Within r²SCAN-L, Cu2Cd2SSe3 (Cmmm) is found to have a calculated band gap of 0.00 eV. Si6H16O4P2 (P-1, #2) was studied in LDA, where its hole mass (harmonic mean over directions) equals 1.809 m_e. TiNb2Mn3 (P4/mmm, #123) (uniaxial [001] strain of +2.4%) was studied in r²SCAN, where its volume equals 14.1 Å³/atom. cubic CaSiO3 perovskite (Pm-3m) (-0.75% biaxial strain in the (001) plane) was studied in PBEsol, where its hole mass (harmonic mean over directions) equals 0.883 m_e, its energy relative to the unstrained cell equals 1.318 meV/atom and its mean in-plane stress, positive in tension equals -3.186 GPa. ScBN2 (P-6m2, #187) (lattice fixed to that of AlBN2) was studied in r²SCAN+rVV10, where its density of states within about 0.4 eV of the Fermi level equals 0.542 states/eV per atom. Within r²SCAN, Ca2Al3Ga5 (C222, #21) is found to have a lattice constant a of 6.032 Å, a lattice constant b of 10.88 Å, a lattice constant c of 6.023 Å, a density of 4.281 g/cm³ and a mean distance to the nearest neighbour of 2.673 Å. Sr2VS4 (I4/mmm, #139) was studied in MGGAC, where its magnetic moment equals 0.14 μB/atom. Within r²SCAN, CdZn3O4 (R-3m, #166) ((0001) in-plane biaxial strain of +1%) is found to have a volume of 10.7 Å³/atom.